Calculations on Tl2InNpI6 in R3 with r2SCAN+U yield a magnetisation of 0.097 T.
With r2SCAN meta-GGA, we obtain for TaCoP in P2₁/m, monoclinic a mean Bader basin volume (Ta) of 12.6 Å³, a mean Bader basin volume (Co) of 10.5 Å³ and a mean Bader basin volume (P) of 14.4 Å³.
Calculations on B2TeO5 in C2/c with r2SCAN+rVV10 yield a hole density of states mass of 9.4 m_e, an effective density of valence states at 300 K of 7.3e+20 per cm³ and a distance to the next valence band of 0.00 eV.
Calculations on Ca3AgGa3 in C2/m with r2SCAN meta-GGA yield a mean Bader charge (Ca) of 1.36 e, a mean Bader charge (Ag) of -0.90 e and a mean Bader charge (Ga) of -1.06 e.
With r2SCAN+rVV10, we obtain for As₅Te₇I in Cm, monoclinic a computed least direct gap with spin-orbit coupling of 0.38 eV.
Calculations on C₉H₁₂O₅ in P1̄, triclinic with r2SCAN+rVV10 yield a formation energy of -0.45 eV per atom.
Calculations on Nb₃MnRu₄ in Pmmm, orthorhombic with r2SCAN meta-GGA yield a log moment slope with log volume of 0.85 and a hydrostatic bulk modulus of 231 GPa.
Calculations on AgAu₄Al in Cmmm, orthorhombic with r2SCAN meta-GGA yield a nearest neighbours (Au–Al) of 2.57 Å, a nearest neighbours (Ag–Ag) of 2.86 Å and a nearest neighbours (Au–Au) of 2.87 Å.
With r2SCAN meta-GGA, we obtain for titanium monoantimonide (TiSb) in Cmcm, orthorhombic a computed band gap of 0.00 eV.
Calculations on Nb4CTe5 in C2/m with r2SCAN meta-GGA yield an electrons per atom (filled shells, Nb 4d) of 4.2, a band centre from the Fermi level (filled shells, Nb 4d) of -3.06 eV, an electrons per atom (filled shells, C 2p) of 3.2, a band centre from the Fermi level (filled shells, C 2p) of -4.65 eV, an electrons per atom (filled shells, Te 5s) of 1.8 and a band centre from the Fermi level (filled shells, Te 5s) of -11.62 eV.
With r2SCAN+rVV10, we obtain for Rb₃YPu₂Se₆ in C2/m, monoclinic a volume of 31.2 Å³ per atom.
With r2SCAN meta-GGA, we obtain for Ba2Pt6CuSi in R-3m a plasma frequency of 2.58 eV, a rms Fermi velocity of 3.87 ×10⁵ m/s, a resistivity times mean free path of 32.3 ×10⁻¹⁶ Ω m², a lowest plasma frequency of 1.15 eV, a highest plasma frequency of 3.06 eV and a resistivity times mean free path along best axis of 23.9 ×10⁻¹⁶ Ω m².
Calculations on Sc₆RuGe₂ in P6̄2m, hexagonal with r2SCAN meta-GGA yield a permittivity at 633 nm (ε1) of 7.8 and a permittivity at 633 nm (ε2) of 12.
With r2SCAN + SOC, we obtain for ordered Cs₁.₅Rb₀.₅CdBr₄ in P3̄m1, trigonal a valence spin splitting of 0.00 meV, a valence spin splitting coefficient α of 0.00 eV Å, a conduction spin splitting of 0.00 meV and a conduction spin splitting coefficient α of 0.00 eV Å.
With r2SCAN meta-GGA, we obtain for MgBeS₂ in Cm, monoclinic a bulk over shear modulus of 2.14, a longitudinal sound speed of 7.40 km/s, a transverse sound speed of 3.97 km/s, a mean sound speed of 4.43 km/s, a Debye temperature of 502 K and a minimum lattice thermal conductivity of 1.2 W/(m K).
With r2SCAN+rVV10, we obtain for C₃H₃AgN₂ in Pbca, orthorhombic an electrons per atom (filled shells, H 1s) of 0.7 and a band centre from the valence band top (filled shells, H 1s) of -6.89 eV.
Calculations on LiLaMg₂Ge₂ in P3̄m1, trigonal with r2SCAN meta-GGA yield a states at the Fermi level per eV per atom of its element (La 5d) of 0.17, a states at the Fermi level per eV per atom of its element (La 4f) of 0.025, a states at the Fermi level per eV per atom of its element (Ge 4s) of 0.002 and a states at the Fermi level per eV per atom of its element (Ge 4p) of 0.073.
With r2SCAN meta-GGA, we obtain for Ag6RhF12 in R-3 a bulk over shear modulus of 5.14, a longitudinal sound speed of 3.72 km/s, a transverse sound speed of 1.46 km/s, a mean sound speed of 1.66 km/s, a Debye temperature of 202 K and a minimum lattice thermal conductivity of 0.62 W/(m K).
With r2SCAN meta-GGA, we obtain for Sr₂CdRhO₆ in P2₁/c, monoclinic a mean Bader charge (Sr) of 1.64 e, a mean Bader charge (Cd) of 1.35 e, a mean Bader charge (Rh) of 1.99 e and a mean Bader charge (O) of -1.10 e.
Calculations on La₂Mg₃Co₂ in C2/m, monoclinic with r2SCAN meta-GGA yield a resistivity times mean free path along worst axis of 41.7 ×10⁻¹⁶ Ω m².
With HSE06 hybrid DFT, we obtain for NaZnPSe4 in I-4 a computed least direct gap of 3.11 eV and a computed band gap with spin-orbit coupling of 2.91 eV.
Calculations on La₄GeSb₂Te in P2/m, monoclinic with r2SCAN+rVV10 yield a bulk modulus of 58 GPa.
Calculations on CsNpF₆ in R3̄, rhombohedral with r2SCAN+U yield an electrons per atom (filled shells, F 2p) of 5.4 and a band centre from the valence band top (filled shells, F 2p) of -3.27 eV.
Calculations on C₁₂H₈N₂O₄S₃ in P2₁2₁2, orthorhombic with r2SCAN+rVV10 yield a volume of 11.1 Å³ per atom.